DFT results

With r²SCAN, we obtain for TiTaC2 (space group P4/mmm) an rms Fermi velocity of 7.57 10⁵ m/s, an ωp,a of 6.30 eV, a plasma frequency along the b axis of 6.30 eV and a plasma energy along the c direction of 6.39 eV.
Calculations on NaPd3H (space group Amm2) with r²SCAN yield an rms Fermi velocity of 5.44 10⁵ m/s, an ωp,a of 6.26 eV, a plasma frequency along the b axis of 3.36 eV and a plasma energy along the c direction of 3.43 eV.
With r²SCAN, we obtain for LaSb2Te5 (space group P4/nmm) an rms Fermi velocity of 12.49 10⁵ m/s, an ωp,a of 8.21 eV, a plasma frequency along the b axis of 8.21 eV, a plasma energy along the c direction of 1.46 eV and a r2SCAN plasma frequency anisotropy ωp,max − ωp,min of 6.74 eV.
Calculations on RaGaSi5 (space group Pnma) with r²SCAN yield an rms Fermi velocity of 8.95 10⁵ m/s, an ωp,a of 0.90 eV, a plasma frequency along the b axis of 5.79 eV and a plasma energy along the c direction of 1.29 eV.
With r²SCAN, we obtain for RuRhAl4 (space group P4/mmm) an rms Fermi velocity of 3.35 10⁵ m/s, an ωp,a of 2.48 eV, a plasma frequency along the b axis of 2.48 eV and a plasma energy along the c direction of 2.40 eV.
With r²SCAN, we obtain for YAu2 (space group I4/mmm) an rms Fermi velocity of 7.50 10⁵ m/s, an ωp,a of 4.82 eV, a plasma frequency along the b axis of 4.82 eV and a plasma energy along the c direction of 5.14 eV.
With r²SCAN, we obtain for ScHf2TaC4 (space group R-3m) an rms Fermi velocity of 6.13 10⁵ m/s, an ωp,a of 3.62 eV, a plasma frequency along the b axis of 3.62 eV and a plasma energy along the c direction of 3.24 eV.
Calculations on CsBa3Ca4 (space group P4/mmm) with r²SCAN yield an rms Fermi velocity of 2.80 10⁵ m/s, an ωp,a of 1.78 eV, a plasma frequency along the b axis of 1.78 eV and a plasma energy along the c direction of 1.20 eV.
With r²SCAN, we obtain for HfNbC2 (space group R-3m) an rms Fermi velocity of 7.11 10⁵ m/s, an ωp,a of 5.75 eV, a plasma frequency along the b axis of 5.75 eV and a plasma energy along the c direction of 6.03 eV.
Calculations on AlB2-type hafnium diboride (space group P6/mmm) with r²SCAN yield an rms Fermi velocity of 10.34 10⁵ m/s, an ωp,a of 4.92 eV, a plasma frequency along the b axis of 4.92 eV and a plasma energy along the c direction of 4.72 eV.
With r²SCAN, we obtain for rock-salt ZrC (space group Fm-3m) an rms Fermi velocity of 6.52 10⁵ m/s, an ωp,a of 3.30 eV, a plasma frequency along the b axis of 3.30 eV and a plasma energy along the c direction of 3.30 eV.
With r²SCAN, we obtain for Sc4CN3 (space group Pm-3m) an rms Fermi velocity of 5.72 10⁵ m/s, an ωp,a of 4.07 eV, a plasma frequency along the b axis of 4.07 eV and a plasma energy along the c direction of 4.07 eV.
With r²SCAN, we obtain for Sc3SeS3 (space group Cm) an rms Fermi velocity of 3.06 10⁵ m/s, an ωp,a of 2.13 eV, a plasma frequency along the b axis of 2.82 eV and a plasma energy along the c direction of 0.93 eV.
With r²SCAN, we obtain for Cu9Au5 (space group R-3m) an rms Fermi velocity of 8.66 10⁵ m/s, an ωp,a of 6.99 eV, a plasma frequency along the b axis of 6.99 eV and a plasma energy along the c direction of 6.37 eV.
With r²SCAN, we obtain for Na6NiSi2 (space group P-3m1) an rms Fermi velocity of 7.39 10⁵ m/s and an intermediate-to-minimum plasma frequency ratio of 1.5.
Calculations on Zr5Sn3S (space group P6_3/mcm) with r²SCAN yield an rms Fermi velocity of 3.45 10⁵ m/s, an ωp,a of 2.02 eV, a plasma frequency along the b axis of 2.02 eV and a plasma energy along the c direction of 3.09 eV.